When Al4 Mn1 (I4/m) is calculated with MACE-MPA-0 (machine-learned potential) (remark: without LO-TO splitting), the top zone-centre optical mode is 361 cm-1.

We ran HSE06 hybrid DFT on a sheet of At2 Pb1 (P6_3mc) (2L) and found that its calculated minimum direct band gap is 2.515 eV and its hole effective mass (harmonic mean over directions) is 1.184 m_0.

When Zn substituting for Ga (site 2 of 8) in Ga8PAs7 (Cm) (1 in 16) is calculated with r2SCAN meta-GGA, the unit-cell edge length a is 26.19 Å, the unit cell dimension b is 3.974 Å, the c-axis lattice parameter is 6.903 Å, the average of the 4 shortest interatomic distances from the doping site is 2.426 Å and the per-atom volume change ΔV/V0 is -0.237 %.

When Ga on the Ti site (Ga_{Ti}) in S4 Sn1 Ti1 (I-4) (1/5 substitution) is calculated with r2SCAN meta-GGA, the substitutional energy is 3.03 eV.

We ran DFT (PBEsol) on a (110) slab of Cu1 Ti1 Zr2 (P4/mmm) (8.7 Å thick layer) and found that its surface energy σ is 1.81 J/m2.

We ran HSE06 hybrid DFT on a (100) slab of Ag2 Ga2 Zn3 (C2/m) (8.6 Å thick layer) and found that its E_vac − EF is 4.22 eV.

When Au on the Si site (Au_{Si}) in ε-FeSi-type NiSi (1/16 substitution) is calculated with PET-OMAD-S (machine-learned potential), the substitutional energy is -0.29 eV.

We ran DFT (PBEsol) on a (001) slab of O1 Ti3 Zn2 (P4_132) (5.1 Å thick layer) and found that its E_vac − EF is 3.74 eV.